Computed values

ScGe2SbSe5 (space group No. 156) | rev-vdW-DF2 | energy of formation: -0.65 eV per atom